Computed values

crystal	space group	case	method	remark	result
WLuO₄	I4₁/a	-	r2SCAN	doubtful: the average over energy may be far from the value at the Fermi level itself, and can even change the other way	density of states within about 0.4 eV of the Fermi energy 0.500 states/eV per atom
Tl2FeFCl3	Immm	-	vdW-DF2	not the ground state	volume per atom 26.0 Å³/atom
SbAlPAs	R3m	-	r2SCAN-L	doubtful: it includes the strain energy of another functional's geometry	formation energy 0.07 eV/atom
Pt2Hg3Se2Te3	C2/m	-	PET-OMat-S (machine-learned potential)	-	volume per atom 25.3 Å³/atom
Al₄Nb₂Lu	I4/mmm	-	HSEsol	-	wavenumber of the lowest-lying optical phonon at the Brillouin zone centre (negative if imaginary) 99.91 cm-1
FeCo2Ir2ZnGa2	Imma	-	r2SCAN	-	volume per atom 12.7 Å³/atom
CdCa₂O₃	Immm	-	HSE06	-	formation energy -2.36 eV/atom
Ga2Al4N3As3	P3m1	+1.6% uniaxial strain along [1-100]	PET-OMAD-S (machine-learned potential)	-	volume per atom 16.2 Å³/atom
cesium tetrafluoroantimonate (CsSbF₄)	C2	-	r2SCAN	-	calculated band-gap energy 4.82 eV
GaNiPt₄	Cmmm	AFM, alternating (010) planes	PBEsol	-	magnetic moment per atom 0.00 μB per atom
CaTiIrAl	P4/nmm	-	r2SCAN	-	cell length a 4.628 Å; unit-cell parameter c 6.474 Å; D_calc 7.356 g cm⁻³; ⟨dNN⟩ 2.750 Å; d_min(Ti–first shell) 2.717 Å; longest Ti–neighbour distance in the first coordination sphere 2.867 Å
defect chalcopyrite mercury selenogallate	-	uniaxial strain ε = +3% along [001]	AM05	-	electron band mass 0.11 m_0
Mg₇Se₅Te₂	R3m	-	PET-OMAD-S (machine-learned potential)	without LO-TO splitting	maximum zone-center phonon frequency (no LO-TO splitting) 314 cm-1
CdLi₄N₂	C2/m	+2.4% biaxial strain parallel to (0001)	LDA	doubtful	electron band mass 0.63 m_0
Ti₂Hf₃Pb₅O₁₅	R3m	under 15 GPa pressure	HSE06	-	volume per atom 12.4 Å³/atom
Nb₁₀Ta	C2/m	-	r2SCAN	-	cell length a 16.82 Å; lattice parameter b 3.296 Å; unit-cell parameter c 7.398 Å; D_calc 9.322 g cm⁻³; ⟨dNN⟩ 2.848 Å; angle between the a and c axes of the conventional cell 105.3 °